Computed values

When a S_F center in orthorhombic (pentafluorophenyl)silver(I) [Cmcm] (8g site at (0.24, 0.4, 0.25)) is calculated with HSE06, the transition level above valence band (0/-1) is 1.80 eV and the transition level below conduction band (0/-1) is 2.19 eV.

When the (Si_Hf + Al_Zr) complex in monoclinic ordered Hf0.5Zr0.5O2 [Pc] (ordered alloy) is calculated with r2SCAN (remark: some electrons of Al_Zr–Si_Hf(-3) may be the host's own; some electrons of Si_Hf(-2) may be the host's own), the binding energy (positive if they attract) (Al_Zr(-1) + Si_Hf(-2) → Al_Zr–Si_Hf(-3)) is -0.05 eV.

When a Zn_i center in monoclinic BaZn2(PO4)2 [P2_1/c] (in the growth environment that most promotes this defect) is calculated with r2SCAN with HSE06 band edges (remark: further charges may be stable), the formation energy with Fermi level in mid gap is 1.40 eV.

When Na diffusion via vacancies in orthorhombic sodium tetrachlorogallate [P2_12_12_1] (ion charge: 1, path: the easiest that leads in all three directions) is calculated with r2SCAN+rVV10 on a learned potential's paths, the migration barrier in all three directions is 0.69 eV.

We ran r2SCAN on a V_Ni^0 center in tetragonal CeNi2Sb2 [P4/nmm] (2a site (0.75, 0.25, 0), Ni-rich conditions) and found that its unrelaxed formation energy is 0.32 eV and its change of net moment is 0.1 μB.

When the (S_O + Ca_Hf) complex in baddeleyite-type hafnium(IV) oxide is calculated with PBE0, the transition level above valence band (+2/0) is 2.33 eV and the transition level above valence band (0/-2) is 3.10 eV.

We ran r2SCAN+rVV10 with HSE06 band edges on a H_S center in tungstenite (tungsten(IV) sulfide) [P6_3/mmc] and found that its transition level above valence band (+1/0) is 0.34 eV, its transition level below conduction band (+1/0) is 1.24 eV, its transition level above valence band (0/-1) is 1.01 eV and its transition level below conduction band (0/-1) is 0.56 eV.

When the (110) surface of Sr6Pt(CN2)2N3 [P21212] (ending in 2 Sr over N, C, Sr, N, 2 N, N, Sr, C, N, 2 Sr, Sr, N, Sr, N and 2 N, from the bulk band edges) is calculated with HSE06, the ionization potential is 3.15 eV.